Simulation summary

PET-OMAD-S+D3(BJ) (machine-learned potential) run on Cd5Se3Te2 (space group Imm2), +0.8% biaxial strain in the (010) plane finished: strain energy = 0.795 meV/atom, direction-averaged in-plane stress σip (positive for tension) = 0.549 GPa
r2SCAN+D3(BJ)-ATM+SOC run on monoclinic Ba2BiSbO6, uniaxial strain ε = +3% along [100] finished: strain energy = 7.047 meV/atom, applied uniaxial stress (σ > 0 for tension) = 4.737 GPa
DFT (PBEsol) run on CdZn2S2Se (space group C222, No. 21), (001)-plane biaxial strain: +1% finished: strain energy = 1.308 meV/atom, direction-averaged in-plane stress σip (positive for tension) = 1.053 GPa
MACE-MPA-0 (machine-learned potential) run on LuCuO2 (space group R-3m, No. 166), (10-10)-plane biaxial strain: +2% finished: strain energy = 9.249 meV/atom, direction-averaged in-plane stress σip (positive for tension) = 4.933 GPa
PET-OMAD-S (machine-learned potential) run on wurtzite CdS, uniaxial strain ε = -1.5% along [1-100] finished: strain energy = 0.815 meV/atom, applied uniaxial stress (σ > 0 for tension) = -0.692 GPa
DFT (PBEsol) run on MgBeZnSe3 (space group P3m1, No. 156), shear strain of +2.4% between the [1-100] and [0001] directions finished: strain energy = 0.652 meV/atom, τ = 0.397 GPa
DFT (r2SCAN) run on RbK2NaBr4 (space group P2/m), +1.5% biaxial strain in the (001) plane finished: strain energy = 1.092 meV/atom, direction-averaged in-plane stress σip (positive for tension) = 0.327 GPa
DFT (r2SCAN) run on ordered Sn0.2Si0.3Ge0.5 (space group R3m, No. 160), shear strain of +0.75% between the [0001] and [1-100] directions finished: strain energy = 0.180 meV/atom, τ = 0.323 GPa
DFT (r2SCAN) run on BeCdSe2 (space group P-4m2, No. 115), (001)-plane biaxial strain: -0.5% finished: strain energy = 0.351 meV/atom, direction-averaged in-plane stress σip (positive for tension) = -0.406 GPa
r2SCAN+D3(BJ) run on Mg2H2O3 (space group P-3m1), -3% uniaxial strain along [11-20], other dimensions held finished: strain energy = 5.628 meV/atom, applied uniaxial stress (σ > 0 for tension) = -7.475 GPa
r2SCAN+D4 run on SrZnO2 (space group R-3m, No. 166), (10-10)-plane biaxial strain: +1% finished: strain energy = 1.641 meV/atom, direction-averaged in-plane stress σip (positive for tension) = 1.404 GPa
vdW-DF-cx run on Ga3PAs2 (space group I-4m2, No. 119), (001)-plane biaxial strain: +2.4% finished: strain energy = 8.998 meV/atom, direction-averaged in-plane stress σip (positive for tension) = 2.569 GPa
PET-OMat-S (machine-learned potential) run on AgCu2PS4 (space group Pmn21), -1.6% biaxial strain in the (001) plane finished: strain energy = 3.967 meV/atom, direction-averaged in-plane stress σip (positive for tension) = -2.126 GPa
r2SCAN+D3(BJ) run on Ca2PbBr6 (space group C2/m, No. 12), (001)-plane biaxial strain: -1.2% finished: strain energy = 0.924 meV/atom, direction-averaged in-plane stress σip (positive for tension) = -0.370 GPa
WC run on KIF2 (space group P63/mmc), -1.5% biaxial strain in the (10-10) plane finished: strain energy = 1.138 meV/atom, direction-averaged in-plane stress σip (positive for tension) = -0.483 GPa
r2SCAN+D4 run on fluorite CaF2, uniaxial strain ε = +2% along [110] finished: strain energy = 1.699 meV/atom, applied uniaxial stress (σ > 0 for tension) = 2.038 GPa